First-principles data

Compound; System; Functional; Remark; C_Q (e²qQ/h) of ¹⁷O [MHz]
amorphous InGaZnO4 with a low mass density of 4.75 g cm⁻³; O atom (bonded to 3 Ga at 1.85 to 1.94 Å), pristine, quenched model 1; LAK on r2SCAN geometries; "such values missed their lab check; a learned potential made the glass"; 3.90